Q: What does rev-vdW-DF2 give for an ordered monolayer of the thiol C12H23F3S (R-SH → RS* + ½ H2, R = 12,12,12-trifluorododecyl) on clean Cu(111) (1-molecule cell, 3.64 molecules/nm²) (remark: this kind of calculation missed its lab check; without the metal adatoms that real thiolates bind; such tilts were far too large)?
A: The tilt angle of the tails relative to the surface normal is 52 degrees.

Task: estimate the rev-vdW-DF2 result for an ordered monolayer of the phosphonic acid C11H25O3P (R-PO(OH)2 → RPO3H* + ½ H2, R = undecyl) on clean Mo(110) (1-molecule cell, 3.58 molecules/nm²) (remark: this kind of calculation missed its lab check; such tilts were far too large).
Answer: tilt angle of the tails relative to the surface normal 53 degrees